{"formula": "Rb2K2V2O7 (rubidium potassium vanadium oxide)", "sg": "C2/m, #12", "xc": "DFT-r2SCAN", "per-atom electron population of the occupied O(2p) states": 4.9, "occupied O 2p band center relative to the valence band maximum [eV]": -1.54}
{"formula": "Y2CuAuO4 (yttrium copper gold oxide)", "sg": "P-6m2, #187", "xc": "r²SCAN shifted to the HSE06 gap", "direct absorption edge (α = 1 μm⁻¹) [eV]": 3.78, "computed absorption threshold measured from the band-gap energy [eV]": 0.09, "direct absorption edge (α = 10 μm⁻¹) [eV]": 4.02, "direct contribution to the absorption coefficient at 589 nm [per μm]": 0.00, "ideal solar cell efficiency for a 0.5 μm thick absorber with direct absorption only [%]": 0.3}
{"formula": "antimony oxybromide (SbOBr)", "sg": "C2/m, #12", "xc": "r²SCAN+rVV10", "formation energy from the elements [eV/atom]": -1.13}
{"formula": "intermetallic Ca3AgAu4", "sg": "P4/mmm, #123", "xc": "DFT-r2SCAN", "spectral reflectance R(λ) at 450 nm [%]": 60, "spectral reflectance R(λ) at 550 nm [%]": 63, "spectral reflectance R(λ) at 633 nm [%]": 63, "spectral reflectance R(λ) at 650 nm [%]": 61}
{"formula": "intermetallic Y4RhBi", "sg": "P21/m, #11", "xc": "DFT-r2SCAN", "per-atom electron population of the occupied Y(4d) states": 2.0, "DOS-weighted average of E − E_F over occupied Y 4d states [eV]": -1.70, "per-atom electron population of the occupied Rh(4d) states": 8.4, "DOS-weighted average of E − E_F over occupied Rh 4d states [eV]": -2.69, "per-atom electron population of the occupied Bi(6s) states": 1.6, "DOS-weighted average of E − E_F over occupied Bi 6s states [eV]": -11.29}
{"formula": "CsPuSn2Br8", "sg": "P-1", "xc": "r²SCAN+rVV10 shifted to the HSE06 gap", "direct absorption edge (α = 1 μm⁻¹) [eV]": 3.47, "computed absorption threshold measured from the band-gap energy [eV]": 0.51, "direct absorption edge (α = 10 μm⁻¹) [eV]": 5.05, "direct contribution to the absorption coefficient at 589 nm [per μm]": 0.00, "ideal solar cell efficiency for a 0.5 μm thick absorber with direct absorption only [%]": 1.4}
{"formula": "GdHIBr", "sg": "P63mc, #186", "xc": "DFT-HSE06", "computed band gap E_g [eV]": 4.12}
{"formula": "C26H14F4I2N6", "sg": "P-1, #2", "xc": "r²SCAN+rVV10", "first-order pressure coefficient of the electronic gap [meV/GPa]": -48.4, "computed dE_g/d ln V [eV]": 0.55, "computed rate of change of the minimum vertical gap with the natural logarithm of volume [eV]": 0.74, "hydrostatic bulk modulus [GPa]": 11.3}
{"formula": "Na2YSbTe4", "sg": "P2/m, #10", "xc": "DFT-HSE06", "computed band gap E_g [eV]": 1.41}
{"formula": "intermetallic LaPtAu", "sg": "Pmma, #51", "xc": "DFT-r2SCAN", "average net Bader charge per La atom [e]": 1.66, "average net Bader charge per Pt atom [e]": -0.97, "average net Bader charge per Au atom [e]": -0.68}
{"formula": "Ca2FeAgN (calcium iron silver nitride)", "sg": "P4/mmm, #123", "xc": "DFT-r2SCAN", "interband ε_2 at 3 eV": 6.2, "interband ε_2 at 5 eV": 3.6}
{"formula": "Ca2ScSe3 (calcium scandium selenide)", "sg": "Fddd, #70", "xc": "DFT-r2SCAN", "per-atom electron population of the occupied Sc(3d) states": 1.8, "DOS-weighted average of E − E_F over occupied Sc 3d states [eV]": -3.29, "per-atom electron population of the occupied Se(4p) states": 5.2, "DOS-weighted average of E − E_F over occupied Se 4p states [eV]": -4.59}
{"formula": "Ba2Fe3F10 (barium iron fluoride)", "sg": "P21/c, #14", "xc": "r²SCAN+U", "ΔE to next VB (same spin) [eV]": 0.00}
{"formula": "Y4PdTe", "sg": "Pnma", "xc": "DFT-r2SCAN", "D(E_F) [per eV per atom]": 0.60}
{"formula": "intermetallic Pd6PtAu3", "sg": "Pbam, #55", "xc": "DFT-r2SCAN", "site-projected magnetic moment of Pt [μB]": 0.27}
{"formula": "intermetallic Mg3AgBi", "sg": "P21/m, #11", "xc": "DFT-r2SCAN", "unscreened free-electron (Drude) plasma energy [eV]": 4.78, "minimum Drude plasma frequency over polarization directions [eV]": 3.86, "lowest plasmon energy [eV]": 11.07, "−Re(ε)/Im(ε) at a wavelength of 633 nm": 0.23, "solar-weighted absorptance of an optically thick sample [%]": 36, "visible light transmission (VLT) through a 10 nm film [%]": 20}
{"formula": "TmCd2", "sg": "P6/mmm", "xc": "DFT-r2SCAN", "plasma frequency ω_p [eV]": 5.81, "root mean square (RMS) electron velocity on the Fermi surface [×10⁵ m/s]": 7.08, "ρ_0 × λ [×10⁻¹⁶ Ω m²]": 11.1, "lowest plasma frequency ω_p [eV]": 5.21, "maximum plasma energy ħω_p [eV]": 6.86, "ρ_0λ along the best axis [×10⁻¹⁶ Ω m²]": 7.84}
{"formula": "intermetallic Ca2SnBi", "sg": "P4/mmm, #123", "xc": "r²SCAN+rVV10", "absorption cross section per particle volume (C_abs/V) for a small sphere immersed in water, 400 to 700 nm [μm²/μm³]": 27, "absorption cross section per particle volume (C_abs/V) for a small sphere immersed in water, 700 to 1350 nm [μm²/μm³]": 2.5}
{"formula": "Ir7Sn4B3 (iridium tin boride)", "sg": "P63/m, #176", "xc": "DFT-r2SCAN", "real part of the dielectric constant at a wavelength of 633 nm": 5.5, "imaginary permittivity ε″ at 633 nm": 14}
{"formula": "intermetallic Cu5AuAl2", "sg": "Pbam, #55", "xc": "DFT-r2SCAN", "smallest copper–copper separation d_min [Å]": 2.54, "minimum Cu–Al interatomic distance [Å]": 2.55, "minimum Cu–Au interatomic distance [Å]": 2.65}
{"formula": "argyrodite Li6O(PO4)Cl", "xc": "GW (G0W0 from r²SCAN)", "computed minimum direct band gap [eV]": 9.01, "spectral weight of the quasiparticle peak at the VBM": 0.80, "quasiparticle weight at the conduction band minimum": 0.86}
{"formula": "K4BaV6O18 (potassium barium vanadium oxide)", "sg": "R3c, #161", "xc": "DFT-r2SCAN", "B/G": 1.85, "longitudinal elastic wave velocity (v_l) [km/s]": 4.05, "transverse wave speed c_T [km/s]": 2.27, "mean sound velocity v_m [km/s]": 2.53, "Debye temperature T_D [K]": 291, "κ_L,min [W m⁻¹ K⁻¹]": 0.72}
{"formula": "C10H12ClNO", "sg": "P-1, #2", "xc": "r²SCAN+rVV10", "volume per atom [Å^3/atom]": 9.2}
{"formula": "intermetallic Mg8Ag2Ga", "sg": "Immm, #71", "xc": "DFT-r2SCAN", "D(E_F) [per eV per atom]": 0.28}